Simulation summary

hybrid DFT (HSE06) predicts that BaCdTi₂O₆ (space group R3̄, rhombohedral) has a calculated minimum direct band gap of 4.75 eV.
hybrid DFT (HSE06) predicts that CsWO₃(OH) (space group P2₁, monoclinic) has a calculated minimum direct band gap of 5.01 eV.
hybrid DFT (HSE06) predicts that Ba5Zr2O9 (space group P2/c) has a calculated minimum direct band gap of 4.60 eV.
hybrid DFT (HSE06) predicts that GeSi₉ (space group I4̄m2, tetragonal) has a calculated minimum direct band gap of 1.06 eV, a ρ_calc of 2.65 g/cm3 and a signed distance to the hull of all other phases (positive above) of 6 meV/atom.